| crystal | system | functional | remark | ΔE_seg referenced to the centre of the slab (negative favours segregation) [eV per N] |
|---|---|---|---|---|
| a free-standing (0001) film of 7 cation layers cut from wurtzite (P63mc) ZnO | 2×2 cell, with 2 × (OH⁻ added on the positive face and H⁺ added on the negative face), doped with 2 N for O and 1 O vacancy per 36 Å² cell, dopants in the outermost cation layer at the polarization's negative face | r2SCAN on r2SCAN+rVV10 geometries | the same calculation in r2SCAN+rVV10 missed its lab check; unsure, as the film's gap is nearly or fully closed in r2SCAN+rVV10 with the dopants in the middle | -1.328 |
| unsupported (101) nanosheet comprising 6 cationic layers of t-HfO2 (P42/nmc) | indexed on a 3.6 × 3.6 × 5.2 Å cell, with 2 H2O taken up on each face, doped with 2 N for O and 1 O vacancy per 45 Å² cell, dopants in the outermost cation layer at the face with the lower vacuum level before doping | one-shot HSE06 on r2SCAN+rVV10 orbitals and geometries | the same calculation in r2SCAN+rVV10 missed its lab check; the doped film is only metastable | -1.006 |